Calculated properties

1. HgCdTe2 (Pmn21), at 300 K: r²SCAN+rVV10 lattice thermal conductivity κ$_{L}$ in the a direction 0.76 W/mK, κ$_{lat}$ (b axis) 0.59 W/mK, LTC along the c-axis 0.67 W/mK
2. Sr$_{5}$Sn$_{2}$P$_{6}$ (Pbam), temp. 300 K: r²SCAN+rVV10 phononic part of the thermal conductivity 3.1 W/mK, κ$_{L}$ (isotopically pure) 3.1 W/mK, κ$_{L}$ at 100 nm grain size 2.1 W/mK, phonon thermal diffusivity 2.1 mm²/s, constant-volume heat capacity 1.45 MJ/(m³ K), heat-capacity-weighted phonon–phonon linewidth in per cent of frequency 1.5
3. B19 MoRh, temp. 300 K: DFT-r2SCAN (remark: metallic, and in good metals electrons carry most of the heat; the lattice part leaves out scattering by electrons, so may be too high) lattice thermal conductivity κ$_{L}$ in the a direction 22 W/mK, κ$_{lat}$ (b axis) 32 W/mK, LTC along the c-axis 14 W/mK
4. Ba$_{3}$Sr$_{3}$As$_{4}$P$_{2}$ (P$\bar{6}$2m), temp. 600 K: r²SCAN+rVV10 lattice thermal conductivity κ$_{L}$ in the a direction 1.3 W/mK, κ$_{lat}$ (b axis) 1.3 W/mK, LTC along the c-axis 1.4 W/mK